First-principles data

Calculations on PdNi$_3$Si$_2$ in P$\bar{3}$m1, trigonal with DFT-PBE yield a volume of 11.9 Å³ per atom. Calculations on LuAlO$_3$ in C2/m, monoclinic with DFT-PBE yield a shortest distance from O to its first shell of neighbours of 1.787 Å and a longest distance from O to its first shell of neighbours of 2.391 Å.